Simulation summary

Task: estimate the DFT (PBEsol) result for the (11-20) surface of KCuTe in P-6m2 (15.4 Å film).
Answer: electron affinity (EA) 2.7 eV

Q: What does EV93 give for a sheet of tin monoxide in Pca21 (1-layer slab)?
A: The electron affinity (EA) is 2.0 eV.
Measurements on SnO (P4/nmm) find an electron affinity of 3.8 eV (printed film about 4 nm thick, UPS).

Task: estimate the DFT (r2SCAN) result for neutral Va_P (site 4 of 5) in a sheet of AsP5 (30-atom simulation cell) (remark: doubtful).
Answer: electron affinity (EA) 4.7 eV

Task: estimate the hybrid DFT (HSE06) result for the (010) surface of orthorhombic-I zirconia in Pbca (film thickness 10.0 Å).
Answer: electron affinity (EA) 3.0 eV
In the lab, ZrO2 (phase not stated) shows an electron affinity of 2.4 eV.

Q: What does hybrid DFT (HSE06) give for the (010) surface of Al3AsGa2P4 in Imm2 (film thickness 5.8 Å)?
A: The electron affinity (EA) is 4.9 eV.

Q: What does DFT (PBEsol) give for the (11-20) surface of STeZn2 in R3m (film thickness 6.1 Å)?
A: The electron affinity (EA) is 3.8 eV.

Q: What does DFT (PBEsol) give for the (010) surface of bismuth tantalate in Cm (film thickness 5.9 Å)?
A: The electron affinity (EA) is 2.7 eV.

Task: estimate the hybrid DFT (HSE06) result for the (100) surface of FrK2NbO4 (francium potassium niobium oxide) in I-42m (film thickness 16.2 Å).
Answer: electron affinity (EA) 1.9 eV

Task: estimate the DFT (r2SCAN) result for a sheet of Mo2Se3Te in C2/m (1-layer slab) (remark: doubtful).
Answer: electron affinity (EA) 4.1 eV

Q: What does hybrid DFT (HSE06) give for a sheet of Mo2STe3 in C2/m (4-layer stack)?
A: The electron affinity (EA) is 3.7 eV.

Task: estimate the DFT (r2SCAN) result for Zn_Ga (next to 1 Ga, 1 S and 2 Te) in a sheet of Ga2STe (1 out of 16) (remark: doubtful).
Answer: electron affinity (EA) 5.3 eV

Task: estimate the DFT (LDA) result for the (11-20) surface of KTe in P63/mmc (13.9 Å film).
Answer: electron affinity (EA) 3.4 eV

Q: What does r²SCAN+D3(BJ) give for a sheet of Pt2S3Se (remark: doubtful)?
A: The electron affinity (EA) is 4.8 eV.

Q: What does DFT (PBEsol) give for the (010) surface of AlIn2NP2 in Imm2 (film thickness 3.9 Å)?
A: The electron affinity (EA) is 4.0 eV.

Task: estimate the hybrid DFT (HSE06) result for the (100) surface of Br5Cs2ITi in I4mm (film thickness 3.8 Å).
Answer: electron affinity (EA) 4.0 eV

Task: estimate the DFT (LDA) result for the (010) surface of Cu2S3Si in Fdd2 (film thickness 11.0 Å) (remark: doubtful: the result may owe much to the strain of another method's geometry).
Answer: electron affinity (EA) 4.2 eV